Simulation summary

RhIr₃ (I4/mmm, no. 139) / r2SCAN meta-GGA / E_f -0.02 eV per atom
La₂Rh (R-3m, no. 166) / r2SCAN meta-GGA / E_f -0.60 eV per atom
NaNi₄Zn₈ (I4/mmm, no. 139) / r2SCAN meta-GGA / E_f -0.19 eV per atom
CsCl-type TiTc / r2SCAN meta-GGA / E_f -0.53 eV per atom
USc₅C₅ (C2/m, no. 12) / r2SCAN meta-GGA / E_f -0.61 eV per atom
Ti₂WSi₆ (C222, no. 21) / DFT (PBEsol) / E_f -0.61 eV per atom
ThCo₂As₂ (P4/nmm, no. 129) / r2SCAN meta-GGA / E_f -0.77 eV per atom
La₂SnSe (R-3m, no. 166) / r2SCAN+rVV10 / E_f -1.58 eV per atom